Calculated properties

| crystal | space group | case | method | remark | formation energy [eV per atom] |
|---|---|---|---|---|---|
| Hf4PdCu | P4/mmm | - | DFT-HSE06 | doubtful: it includes the strain energy of another functional's geometry | -0.3 |
| BaSr4Ca | P4/mmm | - | DFT-HSE06 | doubtful: it includes the strain energy of another functional's geometry | 0.0 |
| Zr2TaS5Te | Cm | - | vdW-DF3-opt1 | - | -1.4 |
| SrSnZnSb2 | Cmc2_1 | - | DFT-r2SCAN | - | -0.5 |
| Hf2TiC2 | C2/m | - | PET-OMat-S (machine-learned potential) | - | -0.8 |
| Ti3VO8 | C222 | - | DFT-PBEsol | - | -3.0 |
| Ba2LiAgHfS5 | P-1 | - | DFT-r2SCAN | doubtful: it includes the strain energy of another functional's geometry | -1.8 |
| BaCaLa | P4/nmm | - | r2SCAN+SOC | - | 0.1 |
| Sr2Ca2MgIn3 | R3m | - | PET-OMat-S (machine-learned potential) | - | -0.4 |
| Tl2LiMnH6 | P-3m1 | - | rev-vdW-DF2 | - | 0.1 |
| Zr4GaB | P4/mcc | - | LAK | doubtful: it includes the strain energy of another functional's geometry | -0.4 |
| CsKCdPbO4 | P2/m | - | r2SCAN+D3(BJ) | doubtful: it includes the strain energy of another functional's geometry | -1.3 |
| Cd2Ge2PSb3 | C2 | - | PBEsol+D3(BJ) | doubtful: it includes the strain energy of another functional's geometry | 0.1 |
| ScInSnF6 | P3 | ultrathin sheet, 1 layer | vdW-DF-C09 | - | -2.9 |
| CsTlCl2 | R3m | - | DFT-PBEsol | - | -1.5 |
| Yb2CoNi3Si4 | C222 | - | MACE-MPA-0 (machine-learned potential) | - | -0.7 |